Calculated properties

CsAu (caesium auride) (Pnma, No. 62) | r²SCAN+rVV10 | magnetization M: 0.00 μB/atom
Li3SbO3 (R3m, No. 160) | r²SCAN | cell volume per atom: 11.5 Å3/atom
ThC2 (P3121) | GGA-PBEsol | minimum plasma energy ħω_p over all directions: 2.51 eV | largest principal plasma frequency: 5.95 eV | rms Fermi velocity: 6.41 10⁵ m/s | ρλ: 12.9 10⁻¹⁶ Ω m² | ρ_0λ along the optimal transport axis: 9.4 10⁻¹⁶ Ω m² | (ρλ)_max (worst axis): 47.6 10⁻¹⁶ Ω m²
PuPt4Ge12 (Im-3) | r²SCAN | formation energy: -0.35 eV atom⁻¹
ZrGeSb (P4/nmm), element: Sb | PBEsol, harmonic | single-axis r.m.s. vibration amplitude of antimony at 298 K calculated with the PBEsol functional: 0.072 Å
Li4ZnAs2 (R3m, No. 160) | r²SCAN+rVV10 | magnetization M: 0.00 μB/atom
TiMoB2 (Amm2, No. 38) | GGA-PBE | calculated bandgap energy: 0.00 eV
BaZn4As3 (P4/mmm, No. 123), nonmagnetic calculation | r²SCAN | calculated bandgap energy: 0.00 eV